First-principles data

With MACE-MPA-0 (machine-learned potential), we obtain for Cu1 Ga1 In1 O4 in R3m a volume per atom of 12.0 Å^3/atom.
With LDA, we obtain for a sheet of ZrSSe in C2/m (1 layer) a computed bandgap of 0.69 eV. In the lab, ZrSSe (P-3m1) shows a band gap of 1.46 eV (single crystal, n-type, approximate).
With LDA, we obtain for the (010) surface of In2AlPSb2 in Cm (8.8 Å film) (remark: doubtful: it includes the strain energy of another functional's geometry) a specific surface energy of 0.62 J/m².
Calculations on zinc blende Si0.5Ge0.5 with WC yield a computed bandgap of 0.47 eV. Experimentally, Si0.5Ge0.5 (alloy, amorphous) has an optical gap of 1.45 eV (film, hydrogenated a-Si,Ge:H, about 50 at.% Ge, glow discharge, Tauc plot).